rhombohedral Cs$_{4}$BiNbCl$_{12}$ in R$\bar{3}$m, rhombohedral
functional: PBE
formation energy from the elements: -1.6 eV/atom

orthorhombic Nb$_{2}$Si$_{3}$C$_{5}$ in Imm2, orthorhombic, B incorporated on the C sublattice (site 3 of 3), 20% B
functional: r²SCAN
a: 3.179 Å
lattice parameter b: 16.73 Å
unit-cell edge length c: 4.613 Å
doped-site bond distance d$_{avg}$, averaged over the 4 nearest neighbours: 2.105 Å
relative change in volume per atom: 3.231 %

trigonal Ga$_{2}$AlP$_{2}$As in P3m1, trigonal, Te incorporated on the As sublattice, 1 in 4
functional: PBEsol
remark: doubtful
energy of substitution: 1.1 eV

scheelite lanthanum niobate, (001) surface plane, 8.8 Å film
functional: PBE
ionization potential: 6.9 eV